Compound; Space group; Case; expt.; Method; Remark; Result
Hf2SnS3O3; -; sheet; -; PBEsol; -; harmonic mean of the directional hole effective masses 0.356 m₀
Zr2N2ClBr; R3m; -; -; PBE+D3(BJ); -; "harmonic mean of the directional hole effective masses 0.983 m₀; G_VRH 24.64 GPa; aggregate Young's modulus Y (VRH) 63.98 GPa; second-order elastic constant C11 168.5 GPa; second-order elastic constant C12 74.35 GPa"
Mg2HfZrTi2O10; Cm; -; -; PBEsol; -; "harmonic mean of the directional hole effective masses 3.062 m₀; energy of mixing ΔE_mix (reference states: MgZrTiO5 and MgHfTiO5, both in space group Amm2) 0.030 meV per atom"
Hf2SiGeO8; Immm; -; -; PBEsol; -; harmonic mean of the directional hole effective masses 1.641 m₀
Ga4TeSeS2; P3m1; -; -; r2SCAN+D4; -; harmonic mean of the directional hole effective masses 0.268 m₀
Y2Sc4InGaN8; Fmm2; -; -; PBE; -; harmonic mean of the directional hole effective masses 0.385 m₀
Bi4O4I3Br; Pm; -; -; r2SCAN; -; "harmonic mean of the directional hole effective masses 0.896 m₀; highest Γ-point phonon frequency of the simulation cell 506.1 cm⁻¹; energy of mixing ΔE_mix (reference states: BiOBr and BiOI, both in space group Pnma) 6.827 meV per atom"
In2Al5AsSb4P2; Cm; -; -; LDA; -; harmonic mean of the directional hole effective masses 0.266 m₀
BaSrHfTiO6; Cm; -; -; PBE; doubtful; harmonic mean of the directional hole effective masses 1.240 m₀
Y2TaNbO8; P1; -; -; r2SCAN+rVV10; -; "harmonic mean of the directional hole effective masses 1.857 m₀; energy of mixing ΔE_mix (reference states: YNbO4 and YTaO4, both in space group P21) 0.426 meV per atom"
HfSn3Se3S5; Cm; -; -; PBE; -; harmonic mean of the directional hole effective masses 0.430 m₀
Al5Ga3Te2Se3S3; P3m1; -; -; PBE+D3(BJ); -; "harmonic mean of the directional hole effective masses 0.319 m₀; energy of mixing ΔE_mix (reference states: Ga8Te2Se3S3 and Al8Te2Se3S3, both in space group P3m1) 13.52 meV per atom"
HfSnSiGeO8; I-4; -; -; r2SCAN; doubtful; harmonic mean of the directional hole effective masses 1.496 m₀
Mg2SnGeN4; Pc; -; -; PBEsol; -; "harmonic mean of the directional hole effective masses 0.514 m₀; G_VRH 70.22 GPa; aggregate Young's modulus Y (VRH) 180.3 GPa; Poisson's ratio (Voigt–Reuss–Hill average) 0.284; isotropic aggregate V_P 6.974 km s⁻¹; aggregate shear-wave velocity V_S 3.833 km s⁻¹"
Ge8SSe5Te2; Pm; -; -; optB88-vdW; -; harmonic mean of the directional hole effective masses 0.504 m₀
Mg2ZnCd5O8; Cm; -; -; AM05; -; harmonic mean of the directional hole effective masses 0.512 m₀
ZrBr4; P2/c; -; -; PBE+D3(BJ); doubtful; harmonic mean of the directional hole effective masses 1.167 m₀
MgZnAl4O8; F-43m; -; -; PBE; doubtful; harmonic mean of the directional hole effective masses 1.091 m₀
γ-gallium monoselenide; -; -; GaSe (phase not stated): hole mass = 0.5 m_e (density-of-states, approximate value, p-type, Hall constant); r2SCAN+D3(BJ); -; harmonic mean of the directional hole effective masses 0.314 m₀
Ag3NbTe2S2; Cmm2; -; -; PBEsol; -; "harmonic mean of the directional hole effective masses 0.457 m₀; G_VRH 14.12 GPa; aggregate Young's modulus Y (VRH) 36.31 GPa; highest Γ-point phonon frequency of the simulation cell 388.7 cm⁻¹; Poisson's ratio (Voigt–Reuss–Hill average) 0.286; isotropic aggregate V_P 2.954 km s⁻¹"
InGaSe2; R3m; -; -; PBE+D3(BJ); -; harmonic mean of the directional hole effective masses 0.120 m₀
InGaSSe; R3m; sheet, 3 layers; -; rSCAN; doubtful; harmonic mean of the directional hole effective masses 3.629 m₀
In4AlP5; I-4; -; -; PBE; -; "harmonic mean of the directional hole effective masses 0.171 m₀; G_VRH 34.43 GPa; aggregate Young's modulus Y (VRH) 87.45 GPa; second-order elastic constant C11 102.0 GPa; second-order elastic constant C12 40.06 GPa"
GeSb2Se2Te2; R3m; -; -; r2SCAN+rVV10; -; harmonic mean of the directional hole effective masses 0.932 m₀